Computed values

At the DFT (r2SCAN) level, Sc3Cu8In [P3m1] shows an electric field gradient (EFG) V<sub>zz</sub> at indium nuclei of 1.50 ×10²¹ V/m², an asymmetry parameter η of the In EFG tensor of 0.00, a magnitude of e²qQ/h at the In site of 28.1 MHz and a highest In NQR frequency of 4.68 MHz.

According to r²SCAN shifted to the HSE06 gap, Ta<sub>2</sub>Mg<sub>2</sub>O<sub>7</sub> [P-1, #2] has a 589 nm refractive index along an indicatrix axis inclined at 28° to a of 1.91, an index of refraction at 589 nm along a principal axis tilted 45° from b of 1.94 and a refractive index (589 nm, 33° from c) of 1.96.